Task: estimate the DFT-PBE result for Eu₂CrTaO₆ (space group P2₁/c, No. 14).
Answer: formation energy -2.79 eV per atom

Task: estimate the DFT-r2SCAN result for LiScGe₂O₆ (space group R3, No. 146).
Answer: density 4.87 g/cm³, energy above competing phases 17 meV/atom and cohesive energy 5.46 eV/atom

Q: What does DFT-HSE06 give for NaLu₂HF₆ (space group P3, No. 143)?
A: The formation energy is -3.46 eV per atom.

Task: estimate the a fit to the RPA's screening (on r²SCAN's bands) result for NaCdCl₃ (space group R-3, No. 148).
Answer: inverse range of the screening 1.27 Å⁻¹

Task: estimate the DFT-r2SCAN result for PaIr₂Ga (space group Pnma, No. 62).
Answer: formation energy -0.74 eV per atom

Task: estimate the r²SCAN+rVV10 result for Na5TbW4O16 (space group I41/a) (remark: 4f moments left out).
Answer: magnetic moment 0.00 μB per atom

Q: What does DFT-r2SCAN give for KInSn₂ (space group Cmcm, No. 63)?
A: The magnetic moment is 0.00 μB per atom.

Task: estimate the DFT-r2SCAN result for HfMn₃Rh₄ (space group P4/mmm, No. 123).
Answer: volume 14.8 Å³ per atom

Q: What does vdW-DF3-opt2 give for GeSbAs₂Te (space group P1, No. 1)?
A: The magnetic moment is 0.00 μB per atom.

Q: What does r²SCAN+U give for Fe2O(BO3) (space group P21/c)?
A: The magnetic moment is 0.00 μB per atom.

Q: What does DFT-r2SCAN give for Rb₂CuP (space group Cmcm, No. 63)?
A: The formation energy is -0.39 eV per atom.

Task: estimate the r²SCAN+rVV10 result for NaHPO₃F (space group Cc, No. 9).
Answer: volume 12.6 Å³ per atom

Q: What does DFT-HSE06 give for Li₇SbSi₂O₁₀ (space group C2/m, No. 12)?
A: The computed least direct gap is 5.79 eV.

Task: estimate the DFT-r2SCAN result for Ca₁₆Pd₃SnO₂₄ (space group P2/m, No. 10).
Answer: magnetic moment 0.00 μB per atom

Task: estimate the DFT-r2SCAN result for ThMn (space group Pm-3m).
Answer: formation energy 0.13 eV per atom

Task: estimate the DFT-r2SCAN result for Ca₂Pd₂Bi (space group C2/c, No. 15).
Answer: volume 23.4 Å³ per atom

Task: estimate the DFT-PBE result for LiSc₂Al₉ (space group P4/mmm, No. 123).
Answer: density 2.77 g/cm³, energy above competing phases 3 meV/atom, cohesive energy 3.73 eV/atom and states at Fermi level 0.33 per eV per atom

Task: estimate the DFT-PBE result for MgNi₂H₃ (space group I4/mmm, No. 139).
Answer: density 5.02 g/cm³, energy above competing phases -39 meV/atom, cohesive energy 3.16 eV/atom and states at Fermi level 0.20 per eV per atom

Q: What does DFT-HSE06 give for LaLuSe₃ (space group Cmcm, No. 63)?
A: The computed band gap is 1.11 eV.

Task: estimate the DFT-r2SCAN result for Mn₄Fe₄Co₇Si₅ (space group R3m, No. 160).
Answer: magnetic moment 1.21 μB per atom

Q: What does DFT-r2SCAN give for LaNiZn4Ge2 (space group P4/mmm)?
A: The volume is 17.7 Å³ per atom.

Task: estimate the DFT-r2SCAN result for KFeSe₂ (space group P2₁/c, No. 14).
Answer: formation energy -0.90 eV per atom

Task: estimate the HSEsol result for Y4Ge2BrCl3 (space group P3m1).
Answer: computed band gap 0.38 eV

Task: estimate the DFT-r2SCAN result for Mn₃Fe₃SiP₂ (space group P-6, No. 174).
Answer: formation energy -0.49 eV per atom

Task: estimate the r²SCAN+U result for NiTeO₃·H₂O (space group Pmn2₁, No. 31).
Answer: density 4.10 g/cm³ and energy above competing phases 16 meV/atom

Task: estimate the DFT-r2SCAN result for LuCoPb (space group P-62m, No. 189) (no spin).
Answer: volume 19.4 Å³ per atom

Task: estimate the DFT-PBE result for TbCoBeSi (space group Cmcm, No. 63).
Answer: formation energy -0.47 eV per atom

Q: What does DFT-HSE06 give for CuSi₂P₃ (space group Imm2, No. 44)?
A: The computed band gap is 0.27 eV.

Q: What does r²SCAN+U+V give for Cr₅SBr₈ (space group C2/m, No. 12) (element: Cr)?
A: The mean U by linear response in r2SCAN is 5.31 eV and the mean V to the ligands by linear response in r2SCAN is 0.19 eV.

Q: What does GW (G0W0@r²SCAN) give for SrLa2Se4 (space group I-42d)?
A: The computed band gap is 3.21 eV.

Q: What does DFT-PBE give for Ho₃Cu₃Bi₄ (space group I-43d, No. 220)?
A: The formation energy is -0.50 eV per atom.

Q: What does r²SCAN with independent particles and HSE06's gap, where absorption reaches 1 per μm give for InAl₄P₅ (space group R3m, No. 160) (gap: HSE06, wavelength: 589, thickness: 500) (remark: by direct transitions alone, 1.32 eV above the indirect gap)?
A: The photon energy at which absorption reaches 1 per μm is 3.10 eV.